Calculated properties

Within RPBE, one adsorbed Y atom on an Cu(111) substrate (remark: the same calculation in r2SCAN+rVV10 missed its lab check on metal adatoms) is found to have an E_ads (vs. isolated atom, negative = bound) of -3.423 eV. a single W adatom on Pt(111) under 3% of biaxial compression was studied in PBEsol (remark: the same calculation in r2SCAN+rVV10 missed its lab check on metal adatoms), where its E_ads (vs. isolated atom, negative = bound) equals -6.493 eV. one adsorbed P atom on an Al(110) substrate was studied in PBEsol (remark: not checked against measurements), where its E_ads (vs. isolated atom, negative = bound) equals -5.010 eV. a single Ru adatom on graphene under 1.5% of biaxial tension was studied in rev-vdW-DF2 (remark: the same calculation in r2SCAN+rVV10 missed its lab check on metal adatoms), where its E_ads (vs. isolated atom, negative = bound) equals -2.013 eV. an isolated Fe adatom on a 1T-ZrS2 monolayer was studied in r2SCAN+rVV10 (remark: this method missed its lab check on metal adatoms), where its E_ads (vs. isolated atom, negative = bound) equals -3.976 eV. Within RPBE, a single V adatom on bare θ-TaN(0001), ending in Ta (remark: the same calculation in r2SCAN+rVV10 missed its lab check on metal adatoms) is found to have an E_ads (vs. isolated atom, negative = bound) of -4.442 eV. a single Sn adatom on Zr(0001) was studied in PBEsol (remark: the same calculation in r2SCAN+rVV10 missed its lab check on metal adatoms), where its E_ads (vs. isolated atom, negative = bound) equals -4.414 eV.